[r2SCAN+rVV10 on r2SCAN geometries] reconstructed F-terminated a-HfO2 surface, recoil ejection of HfF from the surface, kick away from the surface along its normal, on HfF as a whole incl. bridging ligands, 4 Hf-O, 2 Hf-F and 1 F-Hf anchoring bonds, Hf 3.49 Å below the topmost atom, 1.19 nm² cell, 0 K (remark: not checked against measurements; a learned potential made the glass): frozen-geometry removal energy E_rem of neutral HfF = 22.13 eV